First-principles data

crystal  space group  functional  result
monoclinic gold antimonide Au3Sb2  #15  r2SCAN  mean Bader basin volume V_Bader of Au 23.7 Å³; mean Bader basin volume V_Bader of Sb 24.4 Å³
monoclinic intermetallic Sr2Rh2Ga  #15  r2SCAN  mean Bader basin volume V_Bader of Sr 19.7 Å³; mean Bader basin volume V_Bader of Rh 27.4 Å³; mean Bader basin volume V_Bader of Ga 20.7 Å³
RbNiUTe3  P21/m  r2SCAN+rVV10  mean Bader basin volume V_Bader of Rb 28.6 Å³; mean Bader basin volume V_Bader of Ni 15.2 Å³; mean Bader basin volume V_Bader of U 22.5 Å³; mean Bader basin volume V_Bader of Te 42.6 Å³
monoclinic potassium plutonium titanium sulfide K3Pu2TiS6  #12  r2SCAN  mean Bader basin volume V_Bader of K 21.1 Å³; mean Bader basin volume V_Bader of Pu 20.7 Å³; mean Bader basin volume V_Bader of Ti 10.7 Å³; mean Bader basin volume V_Bader of S 31.4 Å³
orthorhombic cobalt iron fluoride CoFeF4  #30  r2SCAN+U  mean Bader basin volume V_Bader of Co 9.2 Å³; mean Bader basin volume V_Bader of Fe 9.7 Å³; mean Bader basin volume V_Bader of F 13.1 Å³
Gd3CCl3  I4132  r2SCAN  mean Bader basin volume V_Bader of Gd 17.8 Å³; mean Bader basin volume V_Bader of C 19.6 Å³; mean Bader basin volume V_Bader of Cl 27.9 Å³
hexagonal cesium yttrium sulfide Cs6YS4  #186  r2SCAN+rVV10  mean Bader basin volume V_Bader of Cs 43.1 Å³; mean Bader basin volume V_Bader of Y 16.6 Å³; mean Bader basin volume V_Bader of S 41.3 Å³
triclinic Li3Ga(BO3)2  #2  r2SCAN  mean Bader basin volume V_Bader of Li 3.0 Å³; mean Bader basin volume V_Bader of Ga 8.6 Å³; mean Bader basin volume V_Bader of B 1.5 Å³; mean Bader basin volume V_Bader of O 15.9 Å³
monoclinic Cs2NpO2(SO4)2  #14  r2SCAN+U  mean Bader basin volume V_Bader of Cs 37.4 Å³; mean Bader basin volume V_Bader of Np 14.3 Å³; mean Bader basin volume V_Bader of S 3.6 Å³; mean Bader basin volume V_Bader of O 17.2 Å³
monoclinic potassium lithium mercury bromide KLiHgBr4  #11  r2SCAN+rVV10  mean Bader basin volume V_Bader of K 22.7 Å³; mean Bader basin volume V_Bader of Li 3.7 Å³; mean Bader basin volume V_Bader of Hg 23.5 Å³; mean Bader basin volume V_Bader of Br 38.9 Å³
monoclinic yttrium platinum boride Y2Pt5B  #8  r2SCAN  mean Bader basin volume V_Bader of Y 14.2 Å³; mean Bader basin volume V_Bader of Pt 22.0 Å³; mean Bader basin volume V_Bader of B 6.4 Å³
monoclinic CsInF4·2H2O  #15  r2SCAN  mean Bader basin volume V_Bader of Cs 35.8 Å³; mean Bader basin volume V_Bader of In 11.4 Å³; mean Bader basin volume V_Bader of O 18.3 Å³; mean Bader basin volume V_Bader of H 1.4 Å³; mean Bader basin volume V_Bader of F 17.1 Å³
tetragonal intermetallic La2MgPd  #123  r2SCAN  mean Bader basin volume V_Bader of La 26.9 Å³; mean Bader basin volume V_Bader of Mg 29.0 Å³; mean Bader basin volume V_Bader of Pd 29.8 Å³
Ti5Te4  I4/m  r2SCAN  mean Bader basin volume V_Bader of Ti 13.2 Å³; mean Bader basin volume V_Bader of Te 35.6 Å³
rhombohedral cesium silver selenide Cs3AgSe2  #167  r2SCAN+rVV10  mean Bader basin volume V_Bader of Cs 42.5 Å³; mean Bader basin volume V_Bader of Ag 33.9 Å³; mean Bader basin volume V_Bader of Se 45.6 Å³
NaZnInCl4  P21/m  r2SCAN+rVV10  mean Bader basin volume V_Bader of Na 9.7 Å³; mean Bader basin volume V_Bader of Zn 11.9 Å³; mean Bader basin volume V_Bader of In 30.2 Å³; mean Bader basin volume V_Bader of Cl 32.1 Å³
trigonal rubidium yttrium mercury chloride RbYHgCl6  #163  r2SCAN+rVV10  mean Bader basin volume V_Bader of Rb 29.2 Å³; mean Bader basin volume V_Bader of Y 14.0 Å³; mean Bader basin volume V_Bader of Hg 19.8 Å³; mean Bader basin volume V_Bader of Cl 35.0 Å³
hexagonal lanthanum aluminum germanide LaAl3Ge2  #194  r2SCAN  mean Bader basin volume V_Bader of La 23.3 Å³; mean Bader basin volume V_Bader of Al 14.1 Å³; mean Bader basin volume V_Bader of Ge 27.4 Å³
Mg3PdZn2  Cmmm  r2SCAN  mean Bader basin volume V_Bader of Mg 6.0 Å³; mean Bader basin volume V_Bader of Pd 29.9 Å³; mean Bader basin volume V_Bader of Zn 26.0 Å³
GdCu4Tl  F-43m  r2SCAN  mean Bader basin volume V_Bader of Gd 16.2 Å³; mean Bader basin volume V_Bader of Cu 14.0 Å³; mean Bader basin volume V_Bader of Tl 22.6 Å³
Sr2YAg  P4mm  r2SCAN  mean Bader basin volume V_Bader of Sr 35.0 Å³; mean Bader basin volume V_Bader of Y 36.6 Å³; mean Bader basin volume V_Bader of Ag 42.9 Å³
tetragonal cobalt scandium oxide Co2Sc2O7  #88  r2SCAN+U  mean Bader basin volume V_Bader of Co 6.7 Å³; mean Bader basin volume V_Bader of Sc 8.3 Å³; mean Bader basin volume V_Bader of O 10.9 Å³
monoclinic Cu2InSeS2  #9  r2SCAN  mean Bader basin volume V_Bader of Cu 14.0 Å³; mean Bader basin volume V_Bader of In 19.1 Å³; mean Bader basin volume V_Bader of Se 27.9 Å³; mean Bader basin volume V_Bader of S 25.0 Å³
monoclinic palladium gold telluride Pd3AuTe8  #12  r2SCAN+rVV10  mean Bader basin volume V_Bader of Pd 18.4 Å³; mean Bader basin volume V_Bader of Au 22.2 Å³; mean Bader basin volume V_Bader of Te 27.5 Å³